TiIrO₃ in R3c was studied in optB88-vdW, where its calculated band gap equals 0.0 eV.

Ga₄Al₃SbAs₆ in R3m (+0.75% [11-20]/[0001] shear strain) was studied in hybrid DFT (HSE06), where its calculated band gap equals 0.8 eV.